Calculated properties

At the r2SCAN+rVV10 level, MgHgCd2S4 (space group I-42m) shows a field gradient Vzz (Hg) of 2.96 ×10²¹ V/m² and a field gradient's asymmetry (Hg) of 0.00.
At the r2SCAN level, Hf3Pt2Al4 (space group No. 12) shows a field gradient Vzz (Pt) of -6.32 ×10²¹ V/m² and a field gradient's asymmetry (Pt) of 0.82.
At the r2SCAN level, Hf2ZrPt (space group No. 123) shows a field gradient Vzz (Hf) of 7.16 ×10²¹ V/m², a quadrupole coupling size (Hf) of 584 MHz and a highest NQR line (Hf) of 125 MHz.
At the r2SCAN level, Ba2Au2HgH6 (space group C2/m) shows a field gradient Vzz (Au) of 71.2 ×10²¹ V/m² and a field gradient's asymmetry (Au) of 0.74.